SiH4 on the (001) face of fluorinated monoclinic ZrO2 with 7.5 bridging F/nm², molecularly adsorbed at 0.93 per nm²; r2SCAN+rVV10; min. d(H–Zr), adsorbate H to surface Zr 2.35 angstrom; maximum change in Si–H bond length upon adsorption 0.011 angstrom